Cu2Al2Se3Te (space group #5) / PET-OMat-S (machine-learned potential) / shear modulus (Hill average) 26.12 GPa / Young's modulus (Hill average) 68.35 GPa / Poisson's ratio (Hill average) 0.308
SrMgZnSb2O8 (space group #143) / MACE-MPA-0 (machine-learned potential) / shear modulus (Hill average) 16.12 GPa / Young's modulus (Hill average) 44.63 GPa / highest zone-centre vibration of the computed cell 897.8 cm⁻¹ / Poisson's ratio (Hill average) 0.385 / longitudinal speed of sound in a polycrystal 4.686 km/s / transverse speed of sound in a polycrystal 2.029 km/s
TiRuO4 (space group P21/c) / MACE-MPA-0 (machine-learned potential) / shear modulus (Hill average) 74.97 GPa / Young's modulus (Hill average) 201.8 GPa / Poisson's ratio (Hill average) 0.346 / longitudinal speed of sound in a polycrystal 7.654 km/s / transverse speed of sound in a polycrystal 3.713 km/s / elastic Debye temperature 561.3 K
Rh2Pt (space group #62) / PET-OMat-S (machine-learned potential) / shear modulus (Hill average) 118.1 GPa / Young's modulus (Hill average) 305.0 GPa / Poisson's ratio (Hill average) 0.292 / longitudinal speed of sound in a polycrystal 5.130 km/s / transverse speed of sound in a polycrystal 2.782 km/s / elastic Debye temperature 378.6 K